DFT results

With a mean-field microkinetic model on r2SCAN+rVV10//rev-vdW-DF2 (worse than guessing on published processes), we obtain for three-step thermal ALD of CoSi$_{2}$ with CoCl$_{2}$, SiCl$_{4}$ and H$_{2}$ pulses, in that order, on Si-terminated CoSi$_{2}$(111) (doses: 10 Pa for 2 s then 100 Pa for 10 s then 100 Pa for 10 s, with 5 s purges) (remark: this model missed its lab check; growth from the precursor alone may be false; some by-products' volatility is assumed; saturation is unsure, as dense layers rebuild the surface; self-limited growth, off the film's composition) a net Co loading per cycle at T = 200 °C of 0.44 atoms/nm², a net Si loading per cycle at T = 200 °C of 0.00 atoms/nm², a net Co loading per cycle at T = 300 °C of 4.0 atoms/nm², a net Si loading per cycle at T = 300 °C of 0.00 atoms/nm², a net Co loading per cycle at T = 400 °C of 4.0 atoms/nm² and a net Si loading per cycle at T = 400 °C of 0.043 atoms/nm².
With a mean-field microkinetic model on optB88-vdW//rev-vdW-DF2 (worse than guessing on published processes), we obtain for thermal atomic layer deposition of CoSi on the Co/Si-terminated CoSi(100) surface with cyclopentadienylcobalt dicarbonyl followed by SiCl$_{4}$ and then H$_{2}$ (doses: 10 Pa for 2 s then 100 Pa for 10 s then 100 Pa for 10 s, with 5 s purges) (remark: this model missed its lab check; growth from the precursor alone may be false; the model has no sink for the precursor's carbon, so any that stays limits growth; self-limited growth, off the film's composition) a net Co loading per cycle at T = 400 °C of 4.6 atoms/nm² and a net Si loading per cycle at T = 400 °C of 1.9 atoms/nm².